Simulation summary

Formula & Method & Remark & Binding energy at the global-minimum site with respect to the free atom, positive if bound [eV] & Energy of the transition state for crossing the sheet, with the free atom as zero [eV] & Most favorable site energy, adatom on the perfect sheet as reference [eV] & Relative energy of the pass-through transition state (zero: adatom on pristine sheet) [eV] \\
\hline
single Hf atom on freestanding GaS monolayer with one S vacancy in the top S layer & rev-vdW-DF2 on r²SCAN+rVV10 geometries & the same calculation in r2SCAN+rVV10 missed its lab check & 5.92 & -2.44 & -4.73 & -1.26 \\